Calculated properties

| Compound | Case | Method | Remark | Initial-state O 1s core-level binding energy shift relative to the O average in the defect-free film [eV] | Initial-state O 1s core-level shift (CLS) from the same atom's binding energy in the pristine structure [eV] |
|---|---|---|---|---|---|
| amorphous InGaZnO4 (cooled at 270 K/ps) | O atom (bonded to 1 In, 1 Ga and 1 Zn; 3.53 Å from the defect) at an O vacancy holding two H (charge +2; as one H on metal and a hydroxyl; the missing O was bonded to 3 Zn; nearest metals Zn at 1.8 Å, Zn at 2.2 Å, Zn at 2.5 Å, Zn at 3.2 Å and In at 3.7 Å) | DFT (r2SCAN) | not checked against measurements; a learned potential made the glass; without the cell's charged background, about 0.2 eV higher per unit of positive charge; with the core hole its sign may differ | 0.07 | 0.48 |